Calculated properties

PtB2S4O16 (P-1); r²SCAN+rVV10 shifted to the HSE06 gap; n(0): 1.65; optical dielectric constant: 2.72; real part of the complex refractive index at 589 nm: 1.66; Δn(λ → ∞): 0.044; optical birefringence at 589 nm: 0.048; Abbe's number: 67
kingite (Al3(PO4)2F3·7H2O); r²SCAN+rVV10 shifted to the HSE06 gap; n(0): 1.51; optical dielectric constant: 2.27; real part of the complex refractive index at 589 nm: 1.51; Δn(λ → ∞): 0.011; optical birefringence at 589 nm: 0.011; Abbe's number: 99
RhZnY2O6 (P21/c); r²SCAN shifted to the HSE06 gap; n(0): 2.65; optical dielectric constant: 7.04; real part of the complex refractive index at 589 nm: 2.03; Δn(λ → ∞): 0.346; optical birefringence at 589 nm: 1.545; direct absorption onset at α = 1 μm⁻¹: 1.59 eV
GaBaSb (P3m1); r²SCAN+rVV10 shifted to the HSE06 gap; n(0): 4.44; optical dielectric constant: 19.7; real part of the complex refractive index at 589 nm: 4.09; Δn(λ → ∞): 0.931; optical birefringence at 589 nm: 0.627; direct absorption onset at α = 1 μm⁻¹: 0.86 eV
WNa3O3N (Pmn21); r²SCAN shifted to the HSE06 gap; n(0): 1.75; optical dielectric constant: 3.06; real part of the complex refractive index at 589 nm: 1.78; Δn(λ → ∞): 0.162; optical birefringence at 589 nm: 0.180; Abbe's number: 31
CdCsAsO4 (R-3); r²SCAN shifted to the HSE06 gap; n(0): 1.70; optical dielectric constant: 2.90; real part of the complex refractive index at 589 nm: 1.73; Δn(λ → ∞): 0.000; optical birefringence at 589 nm: 0.001; Abbe's number: 41
BiCs3Br6 (P42/m); r²SCAN+rVV10 shifted to the HSE06 gap; n(0): 1.93; optical dielectric constant: 3.71; real part of the complex refractive index at 589 nm: 2.00; Δn(λ → ∞): 0.011; optical birefringence at 589 nm: 0.011; Abbe's number: 18
YTmRb2S4 (P2/m); r²SCAN+rVV10 shifted to the HSE06 gap; n(0): 2.14; optical dielectric constant: 4.59; real part of the complex refractive index at 589 nm: 2.24; Δn(λ → ∞): 0.078; optical birefringence at 589 nm: 0.098; Abbe's number: 16